hexagonal TiS₂ (titanium disulphide) (space group No. 194) | DFT (LDA) (remark: doubtful: it includes the strain energy of another functional's geometry) | ΔHf -1.31 eV/atom; vs experimental value: TiS2 (hexagonal, P-3m1): formation enthalpy -407.1 kJ/mol, or -1.406 eV/atom (298 K)
Ga2Si2Se7 (space group C2/m) | DFT-r2SCAN | ΔHf -0.30 eV/atom
monoclinic PbMg₂SeTe₂ (space group No. 8) | DFT-r2SCAN | ΔHf -0.90 eV/atom
hexagonal Pt₇Ge₃Si (space group No. 187) | DFT-HSE06 | ΔHf -0.44 eV/atom
hexagonal Ti₂V₃N₅ (space group No. 187) | DFT (LDA) (remark: doubtful: it includes the strain energy of another functional's geometry) | ΔHf -1.63 eV/atom
cubic CuIrCoSn (space group No. 216) | DFT-r2SCAN (remark: doubtful: it includes the strain energy of another functional's geometry) | ΔHf 0.10 eV/atom
trigonal Ba₃CaSn₂O₉ (space group No. 164) | MS2 (remark: doubtful: it includes the strain energy of another functional's geometry) | ΔHf -2.36 eV/atom
monoclinic KFeSe₂ (space group No. 15) | PET-OMat-S (machine-learned potential) | ΔHf -0.67 eV/atom
tetragonal AgCu₅P (space group No. 123) | DFT (LDA) (remark: doubtful: it includes the strain energy of another functional's geometry) | ΔHf 0.08 eV/atom
hexagonal Lu₃NiAl₃Ge₂ (space group No. 189) | MACE-MPA-0 (machine-learned potential) | ΔHf -0.75 eV/atom
Hg2Sn2STe3 (space group Pmmm) | AM05 | ΔHf -0.18 eV/atom
orthorhombic Co₂PtAl₄ (space group No. 44) | SevenNet-l3i5 (machine-learned potential) | ΔHf -0.45 eV/atom